Calculated properties

Within rev-vdW-DF2, the band of the bend of SiH bonded to Si (one mode per cell) at the reacting site after the step Si2H5* → SiH* + SiH4(g) (at two bonded surface atoms (Si-Si2H5 and Si-H)) on otherwise H-covered Si(110) (1.3 nm² cell) (remark: the product may have lower forms) is found to have a harmonic normal-mode frequency of 542 1/cm. The band of the bend of OH bonded to Si (the highest in wavenumber of 4 such; one mode per cell) at the reacting site before the step O-H* + HfCl4 → O-HfCl3* + HCl on amorphous SiO2 with 4.1 OH/nm² (A_cell = 1.5 nm²) was studied in DFT (PBEsol) (remark: such values missed their lab check in r2SCAN+rVV10; one small patch, and a learned potential made the glass), where its harmonic normal-mode frequency equals 1122 1/cm. An oxygen vacancy complexed with an interstitial hydrogen atom in ferroelectric orthorhombic hafnium oxide (charge +1, at a 3-fold site of O, C1 symmetry, local vibrational mode: the highest of 3) was studied in RPBE at r2SCAN's lattice (remark: the H fills the vacancy), where its mode frequency (harmonic) equals 1326 1/cm. gaseous GaCl2I (name: dichloroiodogallium) was studied in ωB97X-D3(BJ), where its harm. freq. (mode 1/6, ascending) equals 90 1/cm, its harm. freq. (mode 2/6, ascending) equals 118 1/cm, its harm. freq. (mode 3/6, ascending) equals 127 1/cm, its harm. freq. (mode 4/6, ascending) equals 262 1/cm, its harm. freq. (mode 5/6, ascending) equals 435 1/cm and its harm. freq. (mode 6/6, ascending) equals 472 1/cm. An iron dopant on a gallium site complexed with an interstitial hydrogen atom in β-gallium oxide (charge +1, at a 6-fold site of Ga, Cs symmetry, local vibrational mode: the 2nd highest of 3, a bend or wag of H across its bond to O) was studied in RPBE at r2SCAN's lattice, where its mode frequency (harmonic) equals 1367 1/cm. Within r2SCAN+rVV10, the band of the bend of OH bonded to Mo and Zn (the lower in wavenumber of 2 such; one mode per cell) at the reacting site after the step O-H* + MoO2Cl2 → O-MoO2Cl* + HCl on hydroxylated (0001) face of wurtzite-phase ZnO with bridging OH at an areal density of 5.6 nm⁻² (A_cell = 1.1 nm²) (remark: such values missed their lab check in r2SCAN+rVV10; the slab has an unscreened polarization field; the product may have lower forms) is found to have a harmonic normal-mode frequency of 516 1/cm. Within RPBE at r2SCAN's lattice, a carbon dopant on an aluminum site complexed with a carbon dopant on an aluminum site in alpha-alumina in R-3c, #167 (charge +2, Ci symmetry, local vibrational mode: the 2nd highest of 6, shared by the defect's C and C) (remark: its lab check passed, but had no case like this) is found to have a mode frequency (harmonic) of 1469 1/cm. Within rev-vdW-DF2, the band of the Ge-Si stretch of SiH3 bonded to Ge (2 modes per cell) at the reacting site after the step Si2H6(g) → SiH3* + SiH3* (at the two atoms of one dimer (bare Ge and bare Ge)) on (2×1) Ge(001) with H termination everywhere else (A_cell = 2.6 nm²) (remark: the product may have lower forms) is found to have an intensity-weighted harmonic frequency ΣI_iω_i/ΣI_i of 332 1/cm. Within RPBE at r2SCAN's lattice, an arsenic dopant on a silicon site complexed with an interstitial hydrogen atom in 4H-silicon carbide (4H polytype, charge 0, Cs symmetry, local vibrational mode: the highest of 3) is found to have a mode frequency (harmonic) of 1465 1/cm. Within HSE06 at r2SCAN's lattice, a nitrogen dopant on a phosphorus site in zinc-blende indium phosphide in F-43m, #216 (charge 0, Td symmetry, local vibrational mode: the only one, 3-fold degenerate) is found to have a harmonic wavenumber for a supercell of 64 lattice sites with single-k-point sampling of 446 1/cm. Within RPBE at r2SCAN's lattice, an interstitial fluorine atom in IGZO (InGaZnO4) in P2/m, #10 (Ga and Zn ordered in rows, charge -1, Cs symmetry, local vibrational mode: the 2nd highest of 3, mostly of atoms other than the defect's F) (remark: its lab check passed, but had no case like this) is found to have a mode frequency (harmonic) of 710 1/cm. The band of the N-H stretch of hydrogen-bonded NH bonded to three Al (one mode per cell) at the reacting site after the step N-H* + Hf(NEtMe)4 → N-Hf(NEtMe)3* + HNEtMe on (NH2 + H)/AlN(10-10) at full coverage (one NH2 atop each surface Al, one H atop each surface N) (A_cell = 0.9 nm²) was studied in DFT (PBEsol) (remark: the product may have lower forms), where its harmonic normal-mode frequency equals 3039 1/cm. Within DFT (r2SCAN), a carbon dopant on an oxygen site complexed with an interstitial hydrogen atom in HZO (HfZrO4) in Pc, #7 (polar orthorhombic phase, Hf and Zr in alternate (001) planes, charge -1, at a 4-fold site of O, C1 symmetry, local vibrational mode: the highest of 3, mainly a stretch of C-H) is found to have a mode frequency (harmonic) of 2971 1/cm, a harmonic frequency with the defect's H replaced by D of 2184 1/cm and a harmonic wavenumber ν̃ with the defect's carbon-12 atom replaced by carbon-13 of 2962 1/cm. A boron dopant on a magnesium site complexed with an oxygen vacancy in rock-salt magnesium oxide (charge +3, Cs symmetry, local vibrational mode: the 3rd highest of 4, mostly of atoms other than the defect's B) was studied in DFT (r2SCAN) (remark: its lab check passed, but had no case like this), where its mode frequency (harmonic) equals 866 1/cm and its mode wavenumber in the harmonic approximation (defect B as B-10 rather than B-11) equals 868 1/cm. Within rev-vdW-DF2, the band of the symmetric N-H stretch of hydrogen-bonded NH2 bonded to Si (one mode per cell) at the reacting site after the step N-H* + Hf(MeCp)2Me(OMe) → N-Hf(MeCp)2(OMe)* + CH4 on β-Si3N4(0001) functionalized with NH2 at 6.0/nm² and NH at 6.0/nm² (A_cell = 1.5 nm²) (remark: such values missed their lab check in r2SCAN+rVV10; the product may have lower forms) is found to have a harmonic normal-mode frequency of 3382 1/cm. Within r2SCAN+rVV10, the band of the in-plane vibration of H bonded to three Ru (the higher in wavenumber of 2 such; one mode per cell) at the reacting site before the step OMe* + H* → MeOH (earlier: MeOH dissociates at a bond to H) on clean Ru(0001) surface (A_cell = 1.0 nm²) (remark: such values missed their lab check in r2SCAN+rVV10) is found to have a harmonic normal-mode frequency of 817 1/cm and a harmonic wavenumber with deuterium substituted for hydrogen of 578 1/cm.